First-principles data

- Ti$_{2}$NbCo$_{8}$Al (Fmmm), (001)-plane biaxial strain: +1%: hybrid DFT (HSE06) average DOS within approximately ±0.4 eV of the Fermi level 0.411 states/eV per atom
- Fe$_{3}$CoPtNi$_{7}$ (Pmmm), (001)-plane biaxial strain: +1%: HSE12s average DOS within approximately ±0.4 eV of the Fermi level 0.232 states/eV per atom, spin polarisation of the electronic states near the Fermi level -24.32 %, maximum local spin moment 3.536 μB
- Ir$_{2}$Ni (Cmmm): DFT (r2SCAN) average DOS within approximately ±0.4 eV of the Fermi level 1.049 states/eV per atom, spin polarisation of the electronic states near the Fermi level -8.90 %, maximum local spin moment 0.698 μB
- Ir$_{2}$Pd$_{2}$CoNi$_{3}$Si$_{4}$ (Amm2): hybrid DFT (HSE06) average DOS within approximately ±0.4 eV of the Fermi level 0.338 states/eV per atom
- CoRu5Sn6 (C2/m), -2.4% biaxial strain in the (001) plane: DFT-LDA average DOS within approximately ±0.4 eV of the Fermi level 1.025 states/eV per atom, spin polarisation of the electronic states near the Fermi level -17.04 %, maximum local spin moment 0.958 μB
- Fe$_{2}$Pt$_{3}$Pd$_{7}$ (C2/m): DFT (r2SCAN) average DOS within approximately ±0.4 eV of the Fermi level 0.826 states/eV per atom, spin polarisation of the electronic states near the Fermi level -29.89 %, maximum local spin moment 3.483 μB
- TiMo3Se5Te3 (Cm), +0.75% biaxial strain in the (100) plane: rev-vdW-DF2 average DOS within approximately ±0.4 eV of the Fermi level 0.400 states/eV per atom, strain energy per atom 1.095 meV atom⁻¹, mean in-plane stress (negative in compression) 1.073 GPa
- NbMo$_{3}$Se$_{7}$Te (P3m1), (0001)-plane biaxial strain: +1%: rev-vdW-DF2 (remark: doubtful: the average over energy may be far from the value at the Fermi level itself, and can even change the other way) average DOS within approximately ±0.4 eV of the Fermi level 0.276 states/eV per atom
- HfZrVTe$_{6}$ (Cm), non-spin-polarized: rVV10 average DOS within approximately ±0.4 eV of the Fermi level 0.752 states/eV per atom, ΔE with respect to the FM-initialized state 204.0 meV per V atom
- CuNiAl12 (R-3): WC average DOS within approximately ±0.4 eV of the Fermi level 0.394 states/eV per atom
- Ta$_{2}$MoPd$_{9}$ (P4/mmm), (001)-plane biaxial strain: +3.6%: DFT (PBEsol) average DOS within approximately ±0.4 eV of the Fermi level 0.901 states/eV per atom, spin polarisation of the electronic states near the Fermi level 27.94 %, maximum local spin moment 2.232 μB, strain energy per atom 27.89 meV atom⁻¹, mean in-plane stress (negative in compression) 7.662 GPa
- VRh (Pmma), same cell size and shape as TaRh: HSEsol average DOS within approximately ±0.4 eV of the Fermi level 0.756 states/eV per atom
- Mg5FeNi2O8 (P4/mmm): DFT (r2SCAN) (remark: not the ground state) average DOS within approximately ±0.4 eV of the Fermi level 0.134 states/eV per atom, spin polarisation of the electronic states near the Fermi level -99.06 %, G$_{Hill}$ 106.5 GPa, VRH Young's modulus 267.3 GPa, elastic stiffness coefficient c$_{11}$ 304.1 GPa, elastic stiffness coefficient c$_{12}$ 120.2 GPa
- CaTi$_{2}$O$_{4}$ (Cmcm): OFR2 average DOS within approximately ±0.4 eV of the Fermi level 0.436 states/eV per atom
- Mg$_{4}$Zn$_{2}$STe$_{5}$ (P3m1), same cell size and shape as Mg$_{4}$Sn$_{2}$STe$_{5}$: optB88-vdW average DOS within approximately ±0.4 eV of the Fermi level 0.215 states/eV per atom
- WNbO$_{4}$ (I4$_{1}$md): AM05+U average DOS within approximately ±0.4 eV of the Fermi level 0.336 states/eV per atom
- PtTe$_{2}$ (Pnma): DFT-LDA average DOS within approximately ±0.4 eV of the Fermi level 0.411 states/eV per atom
- Nb11W (Immm), -0.75% uniaxial strain along [010]: DFT (PBEsol) average DOS within approximately ±0.4 eV of the Fermi level 1.294 states/eV per atom, strain energy per atom 0.272 meV atom⁻¹, uniaxial stress σ (positive in tension) -0.518 GPa
- NiAgB$_{2}$Cl$_{8}$ (P-3m1): DFT (PBEsol) (remark: doubtful: the average over energy may be far from the value at the Fermi level itself, and can even change the other way) average DOS within approximately ±0.4 eV of the Fermi level 0.247 states/eV per atom
- ZrCrNi4Te6 (Pm), on the lattice of ZrTiNi4Te6: rev-vdW-DF2 average DOS within approximately ±0.4 eV of the Fermi level 0.778 states/eV per atom, spin polarisation of the electronic states near the Fermi level 11.17 %, maximum local spin moment 2.107 μB
- Ti$_{5}$Co$_{6}$Cu (Immm): HSEsol average DOS within approximately ±0.4 eV of the Fermi level 0.390 states/eV per atom
- FeCo$_{3}$Si$_{2}$ (C2/m), ordered, space group C2/m, 47% unlike pairs: hybrid DFT (HSE06) average DOS within approximately ±0.4 eV of the Fermi level 0.122 states/eV per atom, spin polarisation of the electronic states near the Fermi level 56.42 %, maximum local spin moment 3.314 μB
- Ti$_{3}$TaAl$_{2}$N$_{2}$ (P-3m1): DFT (PBEsol) average DOS within approximately ±0.4 eV of the Fermi level 0.393 states/eV per atom
- Sn$_{3}$GeC$_{10}$ (R3m): SCAN+rVV10 average DOS within approximately ±0.4 eV of the Fermi level 0.086 states/eV per atom